Computed values

| crystal | space group | case | theory | remark | ¹¹⁵In HFC tensor principal value closest to zero [MHz] | intermediate-magnitude principal value of the ¹¹⁵In hyperfine tensor [MHz] | A(¹¹⁵In) principal value (largest in magnitude) [MHz] |
|---|---|---|---|---|---|---|---|
| monoclinic HfO₂ | P2₁/c, monoclinic | In atom occupying a Hf lattice site paired with a S atom occupying an O lattice site (InHf–SO), charge 0, spin 1/2, on the O site with 3 Hf at a mean 2.08 Å, about C1 symmetry, nucleus: In with 5 O at 2.07 to 2.38 Å and 1 S at 2.36 Å, part of the defect, 2.36 Å from the atom with the most spin | HSE06 | this charge is never the stable one; the isotropic part lacks core polarization | 39.9 | 43.8 | 71.2 |
| bixbyite In2O3 | Ia-3 | N on O's site next to a vacancy of In, charge +1, spin 1/2, on the In site with 6 O at a mean 2.19 Å, about C1 symmetry, nucleus: In with 6 O at 2.15 to 2.33 Å, 3.49 Å from the atom with the most spin | HSE06 | this charge is never the stable one; the isotropic part lacks core polarization | 16.7 | 16.8 | 22.5 |